Within r2SCAN+rVV10, RuO4 adsorbed on Cu(100) (clean surface) (1.01 nm² cell) is found to have a shortest distance from the molecule's O to the surface's Cu of 1.92 angstrom, a shortest distance from the molecule's Ru to the surface's Cu of 2.80 angstrom, a largest relative Ru–O bond length change (elongation) in the adsorbed molecule of 15 % and a net Bader charge of the adsorbed molecule of -1.80 e.